Computed values

We ran PBE+D3(BJ) on Mg4I7Br (space group P3m1) and found that its density is 4.506 g cm⁻³, its mean nearest-neighbor separation is 2.843 Å, its lattice constant a is 8.169 Å, its c-axis lattice parameter is 6.794 Å, its average distance d_avg from Br to the 3 nearest atoms is 2.724 Å and its average distance d_avg from I to the 3 nearest atoms is 2.904 Å.
When Y4PS3 (space group Pm-3m) is calculated with PBE, the density is 4.661 g cm⁻³, the mean nearest-neighbor separation is 2.781 Å, the lattice constant a is 5.561 Å, the average distance d_avg from S to the 6 nearest atoms is 2.781 Å and the average distance d_avg from P to the 6 nearest atoms is 2.781 Å.